a tunnelling model on r2SCAN (VASP, relaxed) gives B for Si in plane 2 (site 4, with 1 Ti and 4 Si as neighbours) at a contact of amorphous Ti0.50Si0.50 on Si, sample 15 a log10 of the contact resistivity in Ω cm² of -9.20.

a tunnelling model on r2SCAN (VASP, relaxed) gives As_Si at the a-Ti0.50Si0.50/Si contact (plane 4, site 1, 4 Si neighbours, wide sample 7) a log10 of the contact resistivity in Ω cm² of -9.38.

a tunnelling model on HSE06 + SOC predicts that the B-for-Si substitution in layer 4 of a-Ti0.50(Si,Ge)0.50/Si0.5Ge0.5 interface sample 1 (site 1, NN: 2 Ge + 2 Si) has a log10 of the contact resistivity in Ω cm² of -9.32.

a tunnelling model on r2SCAN (VASP, relaxed, force limit: 0.01) predicts that Ga substituting for Si in plane 2 (site 1, 4 Si neighbors) at the a-Ti0.50Si0.50/Si interface, sample 23 has a log10 of the contact resistivity in Ω cm² of -9.14.

a tunnelling model on HSE06 + SOC gives Se substituting for Si in plane 3 (site 4, 4 Si neighbors) at the a-Ti0.50Si0.50/Si interface, sample 14 a log10 of the contact resistivity in Ω cm² of -9.38.

a tunnelling model on r2SCAN (VASP, relaxed) predicts that the Se-for-Si substitution in layer 5 of a-Ti0.33(Si,Ge)0.67/Si0.5Ge0.5 interface sample 4 (site 2, NN: 3 Ge + 1 Si) has a log10 of the contact resistivity in Ω cm² of -9.46.

a tunnelling model on r2SCAN (our DFT code, unrelaxed, k points: 4) gives Ga substituting for Ge in the amorphous Ti0.50(Si,Ge)0.50 contact film on Si0.5Ge0.5 (site 10, 8 Ti neighbors, sample 17) a log10 of the contact resistivity in Ω cm² of -9.02.

a tunnelling model on r2SCAN (VASP, relaxed) predicts that Sb for Si in the film (site 7, with 4 Ti, 2 Ge and 2 Si as neighbours) at a contact of amorphous Ti0.33(Si,Ge)0.67 on Si0.5Ge0.5, sample 4 has a log10 of the contact resistivity in Ω cm² of -9.16.